DFT results

β-Si$_3$N$_4$(0001) terminated with 6.0 NH$_2$/nm² and 6.0 NH/nm², etch step (*N)2(*NH)SiF + HF(g) → (*N)(*NH)SiF2 + *NH (HF breaking the Si-N back bond (to *N)), in-plane supercell area: 1.50 nm2 | r²SCAN+rVV10 | bond distance of the new Si–F bond in the final state: 1.60 Å | bond distance of the new N–H bond in the final state: 1.01 Å
silanol-terminated alpha-cristobalite SiO$_2$ (101) surface, 4.9 OH nm⁻², all single silanols, etch step (*O)3Si(OH) + HF(g) + MeOH(g) → (*O)3SiF + CH3OH(g) + H2O(g) (HF replacing OH, with MeOH as the proton's relay), in-plane supercell area: 1.63 nm2 | r²SCAN+rVV10 | bond distance of the new Si–F bond in the final state: 1.57 Å
Cl-terminated Si(100)-(2×1) (one Cl per dimer atom), etch step (*Si)2(*SiCl)Si• + CHF3(g) → (*Si)2(*SiCl)SiF + CHF2(g) (the dangling bond taking F from CHF3), lateral cell size: 1.18 nm² | r²SCAN+rVV10 | bond length d_Si–F in the product for the bond formed in the reaction: 1.60 Å
Si$_{0.5}$Ge$_{0.5}$(100) 2×1 with a single H bonded to each dimer atom, etch step (*Ge)(*GeH)(*Si)SiH + F2(g) → (*Ge)(*Si)SiHF + *GeHF (F2 breaking the Si-Ge dimer bond), initial bond lengths at one Si site: Si–H 1.49 Å, Si–Si 2.36 Å, Si–Ge 2.40 and 2.45 Å, cell area 1.22 nm² | r²SCAN+rVV10 (remark: one random arrangement of the alloy) | bond distance of the new Si–F bond in the final state: 1.60 Å | bond distance of the new Ge–F bond in the final state: 1.77 Å
4H-SiC(0001), with one OH on each top Si atom, etch step (*C)3Si(OH) + HF(g) + HF(g) → (*C)3SiF + HF(g) + H2O(g) (HF replacing OH, with a second HF as the proton's relay), in-plane supercell area: 0.98 nm2 | r²SCAN+rVV10 (remark: on the hexagonally stacked one of this polytype's two terraces) | bond distance of the new Si–F bond in the final state: 1.61 Å